At the r2SCAN+SOC level, a substitutional titanium impurity at the hafnium site in Hf$_{4}$AlP in I422 (1 in 16) shows a density of electronic states g(E) within roughly 0.4 eV on either side of the Fermi level of 0.439 states/eV per atom.

At the LDA level, CoO$_{8}$Cl$_{2}$ in R$\bar{3}$ (remark: doubtful: it includes the strain energy of another functional's geometry) shows a formation energy from the elements of -0.3 eV atom⁻¹.